Calculated properties

Mn$_4$Pt$_4$B (P4/mmm, no. 123)
functional: r2SCAN
ρ: 13.40 g/cm3
signed distance to the hull of all other phases (positive above): 209 meV atom⁻¹
E$_{coh}$ per atom: 5.12 eV per atom
DOS at E$_F$: 0.45 per eV per atom

EuRu$_4$P$_{12}$ (Im$\bar{3}$, no. 204)
functional: r2SCAN
ρ: 5.87 g/cm3
signed distance to the hull of all other phases (positive above): -5 meV atom⁻¹
E$_{coh}$ per atom: 4.72 eV per atom
DOS at E$_F$: 0.21 per eV per atom

ScMoO$_3$ (R32, no. 155)
functional: r2SCAN+U
ρ: 5.28 g/cm3
signed distance to the hull of all other phases (positive above): 19 meV atom⁻¹

Li$_2$CaGeO$_4$ (I$\bar{4}$2m, no. 121)
functional: r2SCAN
ρ: 3.65 g/cm3

Si$_2$ON$_2$ (I4/m, no. 87)
functional: r2SCAN
ρ: 2.57 g/cm3
signed distance to the hull of all other phases (positive above): 51 meV atom⁻¹
E$_{coh}$ per atom: 6.13 eV per atom
measured: Si2ON2 (sinoite, Cmc21): density = 2.84 g/cm³

CsAlF$_4$ (C2/c, no. 15)
functional: PBE
ρ: 2.87 g/cm3
signed distance to the hull of all other phases (positive above): 29 meV atom⁻¹
E$_{coh}$ per atom: 4.78 eV per atom

(ClOF3)2(Cl2) (P-1)
functional: r2SCAN+rVV10
ρ: 2.33 g/cm3
signed distance to the hull of all other phases (positive above): 31 meV atom⁻¹
E$_{coh}$ per atom: 1.86 eV per atom

Ni(ClO$_4$)$_2$ (R$\bar{3}$, no. 148)
functional: r2SCAN+rVV10
ρ: 3.16 g/cm3
signed distance to the hull of all other phases (positive above): 164 meV atom⁻¹
E$_{coh}$ per atom: 2.95 eV per atom

UTc2Ga (Fm-3m)
functional: PBE
ρ: 12.39 g/cm3
signed distance to the hull of all other phases (positive above): 27 meV atom⁻¹
E$_{coh}$ per atom: 5.81 eV per atom
DOS at E$_F$: 1.14 per eV per atom

MgRuGe (P4/nmm, no. 129)
functional: r2SCAN
ρ: 6.36 g/cm3
signed distance to the hull of all other phases (positive above): -87 meV atom⁻¹
E$_{coh}$ per atom: 4.33 eV per atom
DOS at E$_F$: 0.31 per eV per atom

CsAuF6 (R-3)
functional: r2SCAN
ρ: 5.19 g/cm3
signed distance to the hull of all other phases (positive above): -155 meV atom⁻¹
E$_{coh}$ per atom: 2.89 eV per atom

Ba2CoMnO6 (P63mc)
functional: r2SCAN+U
ρ: 6.38 g/cm3
signed distance to the hull of all other phases (positive above): 53 meV atom⁻¹